Computed values

MnBi2Te4 (P-1), neutral Bi-on-Te antisite (Bi_Te) (site 3 of 4), 28-site supercell; r²SCAN (remark: not the ground state); total spin moment m_s of the cell: 19 Bohr magnetons; largest single-site spin moment (m_max): 4.544 Bohr magnetons
Ta4AlSi (I422), (100)-oriented surface, film thickness 9.3 Å; PBEsol; WF: 3.89 eV
CaRu2Ga3 (Cmcm), Co-on-Ru substitution (Co_Ru), 1 out of 8; r²SCAN; substitution energy: 0.40 eV
Hf4MoPd (P4/mmm), (110)-oriented surface, film thickness 11.7 Å; r²SCAN; density of states within about 0.2 eV of the Fermi energy: 1.122 states/eV per atom